DFT results

| Crystal | Space group | System | Method | Remark | Result |
|---|---|---|---|---|---|
| orthorhombic RbAgO2(100) surface | Cmcm | 9.3 Å thick layer | HISS | - | E_vac − E_VBM 5.48 eV |
| Ge2Si7C | Imm2 | Sn substituting for Ge (next to 2 C and 2 Si), 10% Sn | GAM | - | theoretical energy gap between occupied and unoccupied states 0.124 eV |
| orthorhombic HfCoGe(001) surface | Pnma | 14.2 Å thick layer | DFT (r2SCAN) | - | average nearest-neighbor distance 2.477 Å; film thickness measured between the outermost atomic centers 12.95 Å; min. internuclear distance 2.318 Å |
| cubic Ba2MgSeO6 | Fm-3m | neutral magnesium vacancy defect, 40-site supercell | DFT (r2SCAN) | - | mean outward relaxation of the nearest neighbours around the defect 0.099 Å; maximum host-atom displacement Δr_max 0.099 Å |
| tetragonal Sc2ZrAlC | P4/mmm | neutral zirconium vacancy defect, 30-atom host supercell, chemical potentials taken from the elemental phases | MACE-MPA-0 (machine-learned potential) | - | formation energy E_f 3.09 eV |
| orthorhombic Ba2IrPdIn4(110) surface | Amm2 | 9.8 Å thick layer | hybrid DFT (HSE06) | - | DOS near EF (about ±0.2 eV) 0.477 states/eV per atom |
| orthorhombic RbNa2Bi(010) surface | Pmmn | 10.8 Å thick layer | r2SCAN+rVV10 | - | conduction band minimum below the vacuum level 2.36 eV |
| ZrFe4Si2 | P42/mnm | - | MS-PBEl | - | DOS near EF (about ±0.4 eV) 0.764 states/eV per atom; DOS spin polarization near EF -14.71 %; highest spin magnetic moment among all atomic sites 2.125 μ_B |
| Rb2AcOsO6 | Fm-3m | (110) surface, 6.1 Å film | SevenNet-l3i5 (machine-learned potential) | - | γ_surf 0.64 J/m2 |
| rhombohedral MgLaAu4Zn2 | R-3m | - | r2SCAN+SOC | doubtful: it includes the strain energy of another functional's geometry | formation enthalpy -0.56 eV/atom |
| trigonal Zr6SiSb2 | P31m | - | HSEsol | doubtful: the average over energy may be far from the value at the Fermi level itself, and can even change the other way | DOS near EF (about ±0.4 eV) 0.396 states/eV per atom |
| cubic Rb2MnI6 | Fm-3m | - | PET-OMat-S (machine-learned potential) | - | longitudinal wave speed cL in a polycrystal 1.846 km s⁻¹; polycrystalline transverse sound velocity 1.090 km s⁻¹; Debye temperature from elastic wave velocities 103.3 K |
| YAlSi2 | P-3m1 | (10-11) surface, 10.1 Å film | r2SCAN+SOC | - | DOS near EF (about ±0.2 eV) 0.442 states/eV per atom |
| Ti5Te4 | I4/m | Hf substituting for Ti (7-fold site), 1 in 15 | DFT (PBEsol) | - | DOS near EF (about ±0.4 eV) 0.814 states/eV per atom |
| hexagonal LiCdBO3 | - | cadmium-site indium, 1 in every 6 substituted | hybrid DFT (HSE06) | - | theoretical largest Eg near the Fermi energy 3.400 eV; theoretical energy gap between occupied and unoccupied states 0.000 eV |
| tetragonal Ti5Cu2Ni | I4/mmm | - | hybrid DFT (HSE06) | - | theoretical band gap 0.00 eV |
| tetragonal Ir2PtCuAl8 | P422 | - | GAM | - | DOS near EF (about ±0.4 eV) 0.415 states/eV per atom |
| MgMnP | P4/nmm | Pb substituting for Mg, 1 in 8 | HSEsol | - | DOS near EF (about ±0.4 eV) 0.194 states/eV per atom; DOS spin polarization near EF -82.40 %; total spin magnetic moment of the cell 32 μ_B; highest spin magnetic moment among all atomic sites 3.959 μ_B |
| tetragonal Ca2ZnGa3Al4 | P-4m2 | neutral gallium vacancy defect (4-fold site), 30-site supercell | DFT (PBEsol) | - | DOS near EF (about ±0.4 eV) 0.322 states/eV per atom |
| BaZnAl3 | - | (100) film, about 13 Å thick, with Mg for the outermost Zn | hybrid DFT (HSE06) | - | theoretical band gap 0.00 eV |
| trigonal Ga2AlBP4 | P3m1 | phosphorus-site selenium (next to 1 Al and 3 Ga), 1 in every 16 substituted | hybrid DFT (HSE06) | - | substitution energy E_sub 0.94 eV |
| A-type Gd2O3(11-20) surface | - | 7.4 Å thick layer | EV93 | - | E_vac − E_VBM 3.55 eV |
| Ca8As5Se | I-4 | neutral As interstitial, 28-atom cell | DFT (PBEsol) | - | DOS near EF (about ±0.4 eV) 0.225 states/eV per atom |
| half-Heusler TiCoAs | F-43m | - | DFT (r2SCAN) | - | longitudinal wave speed cL in a polycrystal 6.669 km s⁻¹; polycrystalline transverse sound velocity 3.776 km s⁻¹; Debye temperature from elastic wave velocities 514.0 K |
| orthorhombic Ba2MgZn3Ga4 | C222 | - | DFT (r2SCAN) | - | DOS near EF (about ±0.4 eV) 0.486 states/eV per atom |
| tetragonal TiNi12 | I4/mmm | neutral nickel vacancy defect (12-fold site), 26-site supercell, μ_Ti at the Ti-rich limit | N12 | doubtful: it includes the strain energy of another functional's geometry | formation energy E_f 1.22 eV |
| Mo2P3 | C2/m | - | hybrid DFT (HSE06) | - | DOS near EF (about ±0.4 eV) 0.258 states/eV per atom |
| rhombohedral Pt3PdSe8 | R-3m | two-dimensional structure, thickness 1 layer | HSE06+BSE | - | binding energy of the first direct exciton 0.477 eV; lowest optically allowed excitonic transition energy 1.203 eV |
| orthorhombic Hf3TiC3N | Amm2 | - | DFT (PBEsol) | - | atomic volume 11.5 Å^3/atom |
| monoclinic Bi3SbS2Te4 | Pm | two-dimensional structure, thickness 1 layer | rVV10 | - | theoretical band gap 0.62 eV |
| KMgSbCl6 | P312 | (11-20) surface, 6.7 Å film | r2SCAN+D3(BJ) | - | conduction band minimum below the vacuum level 3.52 eV |
| TaV3Mn2Os2 | I4mm | - | DFT (PBEsol) | - | DOS near EF (about ±0.4 eV) 1.048 states/eV per atom; mixing energy relative to Ta2MnOs and V2MnOs in the P4/mmm structure 31.17 meV/atom |